According to rev-vdW-DF2, the cyclic fragment cyclo[C(CH3)CH2CH2CHCH] on the Si-terminated PtSi(011) slab (cell axes b < a < c) has a shortest C-Si distance (adsorbate C, surface Si) of 1.92 angstrom, a shortest C-Pt distance (adsorbate C, surface Pt) of 2.29 angstrom and a longest C-C bond length in the adsorbate of 1.55 angstrom. At the ωB97M-V//ωB97X-D3(BJ) level, the dipolar dissociation (DD) channel e⁻ + SiCl3(OH) → [OH]⁻ + [SiCl3]⁺ + e⁻ (gas phase) (remark: not checked against measurements) shows a minimum energy thermochemically required for the reaction at 0 K of 11.61 eV.